First-principles data

Nb5Bi (Cmmm)
functional: DFT-r2SCAN
volumetric mass density: 9.80 g/cm^3
signed distance to the hull of all other phases (positive above): 55 meV/atom
energy of cohesion: 5.72 eV per atom
D(EF): 0.76 per eV per atom

Ni2HfSi (Pnma)
functional: DFT-r2SCAN
volumetric mass density: 10.07 g/cm^3
signed distance to the hull of all other phases (positive above): 47 meV/atom
energy of cohesion: 5.84 eV per atom
D(EF): 0.45 per eV per atom

KIn5S8 (C2/m)
functional: DFT-r2SCAN
magnetic moment per atom: 0.00 Bohr magnetons per atom

BaBi2O6 (P-31m), neutral O monovacancy, O-rich
functional: DFT-r2SCAN
formation energy E_f: 1.77 eV

HfZrC2 (P4/mmm)
functional: r2SCAN+rVV10
magnetic moment per atom: 0.00 Bohr magnetons per atom

Ca2Pd2Si (C2/c)
functional: r2SCAN+rVV10
shear modulus G: 31 GPa
Young's modulus (Y): 82 GPa

VNi27Si26 (Pm-3m)
functional: DFT-r2SCAN
highest magnetic moment on any atom: 2.04 μ_B
magnetization: 0.00 T
magnitude of the spin polarisation of the Fermi-level density of states: 0.00 %
energy of the lowest non-ferromagnetic order relative to the ferromagnetic state: -81 meV per magnetic atom

Ag2BeSiSe4 (Pc), (230) surface plane
functional: DFT-r2SCAN
remark: perhaps lowered by a distortion
specific surface energy: 0.24 J m-2

Ga2SiSe (Pna21)
functional: DFT-r2SCAN
magnetic moment per atom: 0.00 Bohr magnetons per atom

Ga16Ge8OS7 (I-4), (100) surface plane
functional: DFT-r2SCAN
specific surface energy: 0.63 J m-2

MgGa2SiN4 (I-42m)
functional: DFT-HSE06
calculated E_gap: 4.18 eV

Ca5Ge3O11 (P-1)
functional: r2SCAN+U, scaled to measurement
Mn²⁺ emission energy (r2SCAN+U): 1.95 eV

SiAs4Se8 (F-43m), (100) surface plane
functional: r2SCAN+rVV10
χ (semilocal DFT): 4.39 eV
ionization energy (IE) calculated with a semilocal XC functional: 5.10 eV

Sr5Nb4O15 (P-3c1)
functional: r2SCAN+rVV10
magnetic moment per atom: 0.00 Bohr magnetons per atom

TiCd (P4/nmm)
functional: DFT-PBEsol
magnetic moment per atom: 0.00 Bohr magnetons per atom

cubic sodium tetraselenoantimonate
functional: r2SCAN+rVV10
E_form: -0.88 eV per atom

Ge4Se9 (Pca21), In on Ge's site
functional: r2SCAN+rVV10, against HSE06's band edges
position of the defect's donor level below E_CBM: 2.14 eV
acceptor level above the VBM: 0.71 eV
deepest defect level measured from the nearest band edge: 0.71 eV
defect emission peak energy: 1.04 eV
classical capture barrier: 0.53 eV

orthorhombic Sr2Si (Pnma), (001) surface
functional: the study of adsorption in HSE06+D4 (starting from r2SCAN+rVV10's structures)
remark: at this coverage
ΔE_ads of C (HSE06-D4): 3.01 eV

PbTeO3 (P21/m)
functional: r2SCAN+rVV10
E_form: -1.22 eV per atom

Y2RuAg (P4/mmm)
functional: DFT-r2SCAN
shear modulus G: 36 GPa
Young's modulus (Y): 95 GPa

Bi2Sn2Te5 (P-3m1), (0001) surface plane
functional: r2SCAN+rVV10
ionization potential (IP): 5.07 eV

K2MoS4 (Pnma)
functional: DFT-r2SCAN
volumetric mass density: 2.53 g/cm^3
signed distance to the hull of all other phases (positive above): -51 meV/atom
energy of cohesion: 3.86 eV per atom

Mn2Fe (I4/mmm)
functional: DFT-r2SCAN
volume: 13.0 Å³/atom

ScAgGa (P-6m2)
functional: DFT-r2SCAN
highest magnetic moment on any atom: 0.17 μ_B
magnetization: 0.06 T
magnitude of the spin polarisation of the Fermi-level density of states: 39 %
energy of the lowest non-ferromagnetic order relative to the ferromagnetic state: 7 meV per magnetic atom